When monoclinic Re2Nb2S7Te (Pm, No. 6) (under uniaxial strain of +1% in the [010] direction) is calculated with HSE06+D3, the volume is 19.1 Å³/atom. We ran hybrid DFT (HSE06) on tetragonal MgPb4S5 (I4, No. 79) and found that its volume is 25.1 Å³/atom. We ran DFT (r2SCAN) on TaRuCo2 (P4/mmm) (+1.2% uniaxial strain along [100]) and found that its volume is 12.7 Å³/atom. We ran DFT-PBEsol on rhombohedral AgNa4I5 (R-3m, No. 166) and found that its volume is 31.5 Å³/atom.